DFT-PBEsol gives a P-for-Ge substitution in SiGe in P-6m2, No. 187 (dopant: P, 4.17%) a calculated gap between filled and empty levels of 0.000 eV.
PBE+D3(BJ) gives I substituting for Te (next to 3 Ga) in In3GaTe2Se2 in P3m1 (1 in 8) a calculated gap between filled and empty levels of 0.000 eV.
PBE+D3 predicts that Cl substituting for Se in CdHg2SeTe2 in P3m1 (1 in 4) has a calculated gap between filled and empty levels of 0.000 eV.
DFT-PBE predicts that a neutral Pb monovacancy in matlockite (PbFCl) (24 atoms per supercell) (remark: doubtful) has a calculated gap between filled and empty levels of 0.453 eV.
DFT-PBE predicts that a Zn-for-In substitution in In2SbAs in P-4m2, No. 115 (dopant: Zn, 25%) has a calculated gap between filled and empty levels of 0.000 eV.
DFT-PBE gives a neutral C vacancy (site 2 of 5) in Ge2Si3C5 in P3m1 (40-atom cell) (remark: doubtful: the moment doesn't fit the electron count, so bands are partly filled on this k-mesh) a calculated gap between filled and empty levels of 0.000 eV.
PBE+D3(BJ) predicts that a neutral Se-on-Pt antisite in SnPtS2Se2 in P3m1 (24-atom cell) has a calculated gap between filled and empty levels of 0.170 eV.
rSCAN gives P substituting for S (site 1 of 3) in Mo2S3Se in P3m1 (16.7% P) a calculated gap between filled and empty levels of 0.000 eV.
DFT-r2SCAN gives a P-for-S substitution in PbSnSSe in Pmm2, No. 25 (dopant: P, 25%) a calculated gap between filled and empty levels of 0.000 eV.
B3LYP predicts that a Cd-for-In substitution in InGaAlP3 in P3m1, No. 156 (on 1 of 4 sublattice sites) has a calculated gap between filled and empty levels of 0.000 eV.
DFT (LDA) predicts that an In-for-Sc substitution (site 1 of 3) in YSc5N6 in P2/m, No. 10 (on 1 of 10 sublattice sites) has a calculated gap between filled and empty levels of 0.196 eV.
DFT (LDA) predicts that the neutral Ge self-interstitial in SnGeS4 in P3m1, No. 156 (24 atoms per supercell) has a calculated gap between filled and empty levels of 0.000 eV.